orthorhombic YScPd<sub>4</sub>Cu<sub>2</sub> in Cmmm by BEEF-vdW => calculated band gap 0.0 eV
hexagonal MoAl<sub>5</sub> in P6<sub>3</sub>22 by optB86b-vdW => density of states within about 0.4 eV of the Fermi level 0.201 states/eV per atom
monoclinic UCd<sub>2</sub>O<sub>5</sub> in C2/c, neutral U<sub>i</sub> defect, relative to the pure elements, supercell of 32 atoms by r2SCAN (remark: doubtful: it includes the strain energy of another functional's geometry) => formation energy -5.5 eV
monoclinic Cd<sub>4</sub>ZnHgSe<sub>5</sub>Te in Cm by HSE06 => formation energy -0.7 eV per atom
Ca3CuN2O in P4/mmm by PBEsol+U => calculated band gap 0.0 eV
ScSbSeTe<sub>2</sub>, Bi<sub>Se</sub> defect in a sheet, 1 out of 4 by N12 (remark: doubtful) => work function 4.6 eV
trigonal Sr<sub>3</sub>Ta<sub>2</sub>TiO<sub>9</sub> in P-3m1, neutral V<sub>Sr</sub> defect (site 1 of 2), supercell size: 45 atoms by HSE06 => density of states within about 0.4 eV of the Fermi level 0.182 states/eV per atom
layered LiRhO<sub>2</sub> in R-3m, Mg<sub>Li</sub> defect, 1 out of 13 by WC (remark: doubtful: it includes the strain energy of another functional's geometry) => substitution energy 0.3 eV
hexagonal NaBeP in P-6m2 by MACE-MPA-0 (machine-learned potential) => shear modulus (Hill average) 43.14 GPa, Young's modulus (Hill average) 105.8 GPa, elastic constant C11 177.5 GPa, elastic constant C12 41.74 GPa, elastic constant C13 21.65 GPa, elastic constant C33 90.33 GPa
orthorhombic RbNa<sub>2</sub>Bi in Pmmn, (100) surface plane, slab thickness = 10.9 Å by vdW-DF => electron affinity 2.4 eV
tetragonal Pt<sub>5</sub>CuP in P4/mmm, neutral V<sub>Pt</sub> defect (12-fold site), relative to the pure elements, supercell of 28 atoms by r²SCAN+SOC (remark: doubtful: it includes the strain energy of another functional's geometry) => formation energy 1.1 eV
tetragonal NbMoSn<sub>4</sub> in I4/mcm, Bi<sub>Sn</sub> defect, 1 out of 16 by r2SCAN => lattice constant a 6.843 Å, lattice constant c 11.26 Å, mean distance from the doped site to its 13 nearest neighbours 3.298 Å, change in volume per atom 0.646 %